DFT results

gallium monoarsenide (F-43m, #216), Bi_As at the Ga core of the vacancy-type Frank partial, Burgers vector b = 1/3⟨111⟩, dislocation line ∥ ⟨110⟩, stacking fault plane (111), most stable core found, defect spacing along the line 16.0 Å by r2SCAN => nearest-neighbor distance of Bi at the dislocation core, charge state 0 2.71 Å, Löwdin atomic charge of Bi at the dislocation core (defect charge state 0) 0.17 e, distance of the lowest-energy site from the dislocation core centre, charge state 0 5.3 Å, excess Voronoi volume, in the undecorated dislocation core, of the lowest-energy site for defect charge 0 14.7 %